First-principles data

r2SCAN+rVV10 run on tetragonal GeO2(100)/γ-Sr2GeSe4(010) interface finished: work of separation = 0.58 J/m², shortest distance across = 2.37 Å, interface dipole = 1.92 eV
r2SCAN+rVV10 run on cubic FeSi(110)/cubic HfPdSn(110) interface finished: work of separation = 4.19 J/m², shortest distance across = 2.47 Å, interface dipole = 1.09 eV
r2SCAN+rVV10 run on hexagonal MoS2(0001)/tetragonal PbTiO3(100) interface finished: work of separation = 0.52 J/m², shortest distance across = 2.83 Å, interface dipole = -0.24 eV
r2SCAN+rVV10 run on rhombohedral KNdS2(10-14)/tetragonal ZnSnAs2(110) interface finished: work of separation = 0.52 J/m², shortest distance across = 2.44 Å, interface dipole = -0.93 eV
r2SCAN+rVV10 run on tetragonal CdSnAs2(110)/cubic InP(110) interface finished: work of separation = 1.48 J/m², shortest distance across = 2.51 Å, interface dipole = -0.05 eV
r2SCAN+rVV10 run on trigonal BaMg2P2(0001)/hexagonal WS2(0001) interface finished: work of separation = 0.43 J/m², shortest distance across = 2.82 Å, interface dipole = -0.47 eV
r2SCAN+rVV10 run on Cr(110) on CaF2(110) (fluorite structure) (remark: this method failed a lab check: a work of adhesion's change between two substrates) finished: work of separation = 0.72 J/m², work of adhesion (at most twice the metal's surface energy) = 0.72 J/m², contact angle = 140 degrees
r2SCAN+rVV10 run on Fm-3m LaH2(111) on P63/m Ba4Ta2O9(0001) (remark: this method failed a lab check: work of separation) finished: work of separation = 0.48 J/m²